{"formula": "Cd₅S₃Se₂(100) surface", "sg": "I4̄m2, No. 119", "case": "6.3 Å film", "xc": "DFT-PBEsol", "E_surf [J/m2]": 0.42}